First-principles data

Calculations on LiNiIrF6 (space group P42nm) with r2SCAN+U yield an average electron effective mass of 13.00 m_e.
With r2SCAN+U, we obtain for MgNiFe4O8 (space group C2/m) an average electron effective mass of 2.50 m_e.
Calculations on CsCuO (space group Cmcm) with r2SCAN+rVV10 yield an average electron effective mass of 0.63 m_e.
Calculations on ordered SrSe$_{0.75}$S$_{0.25}$ (space group No. 123) with r2SCAN+rVV10 yield an average electron effective mass of 0.40 m_e.
Calculations on Rb$_2$NpI$_4$Cl$_2$ (space group No. 12) with r2SCAN+rVV10 yield an average electron effective mass of 17.00 m_e.
With r2SCAN+rVV10, we obtain for Nb$_3$OBr$_7$ (space group No. 156) an average electron effective mass of 5.50 m_e.
Calculations on Sr$_2$InSbSe$_5$ (space group No. 36) with r2SCAN+rVV10 yield an average electron effective mass of 0.26 m_e.
With r2SCAN, we obtain for LiTl2US4 (space group P2/m, monoclinic) an average electron effective mass of 7.90 m_e.
Calculations on K2HfWO6 (space group Fm-3m) with r2SCAN yield an average electron effective mass of 0.54 m_e.
With r2SCAN+rVV10, we obtain for SbO$_2$H$_5$Cl$_6$ (space group No. 15) an average electron effective mass of 0.97 m_e.
Calculations on Sr$_2$RhIrO$_8$ (space group No. 2) with r2SCAN yield an average electron effective mass of 7.10 m_e.
Calculations on Cs$_2$MnP$_4$O$_{12}$ (space group No. 14) with r2SCAN+U yield an average electron effective mass of 0.50 m_e.
Calculations on RbFeS2 (space group Immm) with r2SCAN+rVV10 yield an average electron effective mass of 6.60 m_e.
Calculations on Ba$_2$CaAl$_2$Sb$_4$ (space group No. 12) with r2SCAN+rVV10 yield an average electron effective mass of 0.28 m_e.
With r2SCAN, we obtain for Ti$_2$Ni$_2$GaBi (space group No. 122) an average electron effective mass of 0.93 m_e.
Calculations on LiHF2 (space group R-3m) with r2SCAN yield an average electron effective mass of 0.75 m_e.